DFT results

According to GFN1-xTB (tight binding), 2H-SiC (+2.4% biaxial strain in the (10-10) plane, other dimensions held) has a hole conductivity effective mass (directional harmonic mean) of 1.006 mₑ, a ΔE vs. the undeformed cell of 19.74 meV per atom and a ⟨σ∥⟩ (tension positive) of 11.09 GPa. In the lab, unstrained SiC (alpha, wurtzite, P63mc) shows a hole mass of 1 m_e (300 K). At the rev-vdW-DF2 level, ScGe₂SbTe₅ in P3m1 (+0.5% uniaxial strain along [11-20]) shows a hole conductivity effective mass (directional harmonic mean) of 0.130 mₑ, a ΔE vs. the undeformed cell of 0.125 meV per atom and a longitudinal stress in uniaxial tension (+) or compression (−) of 0.295 GPa. According to r2SCAN+D3(BJ), Sc₂MgGeO₆ in P2₁/c (at 10 GPa) has a hole conductivity effective mass (directional harmonic mean) of 1.243 mₑ. According to GGA-PBE, Y₂Si₃As₄O₃ in P-42₁m has a hole conductivity effective mass (directional harmonic mean) of 0.602 mₑ. According to r²SCAN, AlGaAs₂ in Cm has a hole conductivity effective mass (directional harmonic mean) of 0.236 mₑ. According to GGA-PBEsol, SnHfSr₃O₇ in I4mm has a hole conductivity effective mass (directional harmonic mean) of 1.329 mₑ. According to GGA-PBE, ZnCd₃Se₄ in P3m1 has a hole conductivity effective mass (directional harmonic mean) of 0.176 mₑ. According to PBE+D3(BJ), WSeS in P-3m1 (+2.4% uniaxial strain along [1-100], other dimensions held) has a hole conductivity effective mass (directional harmonic mean) of 0.708 mₑ, a ΔE vs. the undeformed cell of 7.037 meV per atom and a longitudinal stress in uniaxial tension (+) or compression (−) of 5.042 GPa. According to GGA-PBE, anatase-type SnO₂ (-3% biaxial strain in the (100) plane) (remark: doubtful) has a hole conductivity effective mass (directional harmonic mean) of 2.802 mₑ. At the MS2 level, Al₂GaAs₃ in P3m1 (+1.6% uniaxial strain along [1-100]) shows a hole conductivity effective mass (directional harmonic mean) of 0.214 mₑ, a ΔE vs. the undeformed cell of 2.149 meV per atom and a longitudinal stress in uniaxial tension (+) or compression (−) of 1.870 GPa. According to GGA-PBEsol, Mg₃SeTe₂ in Imm2 (remark: doubtful) has a hole conductivity effective mass (directional harmonic mean) of 0.757 mₑ. According to GGA-PBEsol, VTaSc₂O₈ in I-4 has a hole conductivity effective mass (directional harmonic mean) of 2.017 mₑ.